At the r²SCAN+DMFT at 600 K with a fixed double counting, paramagnetic, with an assumed rate for phonons level, titanium vanadium iron germanide (TiVFe₄Ge₂) in R3̄m (double counting: fixed, bands: r2scan, kelvin: 600) shows an electrical resistivity at 600 K from dynamical mean-field theory of 371 micro-ohm cm.
According to Boltzmann equation in r²SCAN, beryllium cobalt sulfide (Be₃CoS₄) in P3m1 has an off-diagonal share of the lattice thermal conductivity at 300 K from r2SCAN Boltzmann transport of 0.42 % and a r2SCAN BTE mode-averaged phonon linewidth normalized by frequency at 300 K of 0.45 %.
According to r²SCAN+rVV10, AlSeBr in P6₃mc has a heat of formation of -1.12 eV per atom.
According to HSE06, LiAlWMo₂O₈ in Cmc2₁ has a theoretical min. direct gap of 2.63 eV, a theoretical band-gap energy (incl. SOC) of 2.62 eV, a ρ of 6.78 g cm⁻³ and a signed distance to the hull of all other phases (positive above) of -9 meV per atom.
At the r²SCAN+rVV10 level, CaPb4Se5 in R-3m shows a modulus of rigidity (G) of 31 GPa and a modulus of elasticity of 77 GPa.
At the r2SCAN level, the Li-Pt-In compound Li₂PtIn in P6₃/mmc shows a median-to-maximum ratio of the plasma frequencies along the three principal axes of 1, a solar absorptance αs (flat surface) of 30 %, a daylight transmittance at a film thickness of 10 nm of 55 %, a −ε1/ε2 at 633 nm of 1.76, a power reflection coefficient at 633 nm of 65 % and an absolute reflectance anisotropy between polarizations at 633 nm of 50 points.
According to full matrix elements in PBEsol, on HSE06's bands, ordered W₀.₅Mo₀.₅Te₂ in P6̄m2 (carriers: holes) has a μh from full matrix elements of 780 cm²/Vs.
According to r²SCAN+rVV10, Al2GeSe in I-42d has an atomic volume of 23.5 Å3/atom.